Crystal & Space group & Theory & Bulk modulus [GPa] \\
\hline
rhombohedral Hf$_{2}$TaMn$_{3}$ & R$\bar{3}$m, #166 & r2SCAN meta-GGA & 128 \\